{"compound": "α-cristobalite SiO2(101) surface with 4.9 single silanol groups per nm²", "system": "band of the skeletal bend at C bonded to O and Ru (mixed with the skeletal bend at Ru bonded to six C and O; the highest in wavenumber of 3 such; 2 modes per cell) at the reacting site after the step Ru(chd)(CO)3 → Ru(chd)(CO)2* + CO (chd = 1,3-cyclohexadiene), 1.6 nm² cell", "method": "rev-vdW-DF2", "remark": "such values missed their lab check in r2SCAN+rVV10; the product may have lower forms", "mean harmonic wavenumber weighted by IR intensity [cm-1]": 557}